{"compound": "Cl-passivated Si(100)-2×1 (one Cl on every dimer atom) after Cl-to-F exchange at an areal density of 3.4 nm⁻²", "system": "recoil ejection of F from the surface, individual trajectory of fluorine recoiling perpendicularly outward from 0.42 Å below the slab's highest atom, initial kinetic energy 6.889 eV, 1 F–Si bond to the surface, 0 K, 1.18 nm² cell", "method": "r2SCAN molecular dynamics", "local moment μ_F (within atomic spheres, t = 6.74 fs) [Bohr magnetons]": 0.00, "local moment μ_F (within atomic spheres, t = 14.9 fs) [Bohr magnetons]": 0.00, "local moment μ_F (within atomic spheres, t = 25.32 fs) [Bohr magnetons]": 0.33, "local moment μ_F (within atomic spheres, t = 36.3 fs) [Bohr magnetons]": 0.48, "local moment μ_F (within atomic spheres, t = 52.45 fs) [Bohr magnetons]": 0.57, "local moment μ_F (within atomic spheres, t = 71.13 fs) [Bohr magnetons]": 0.60}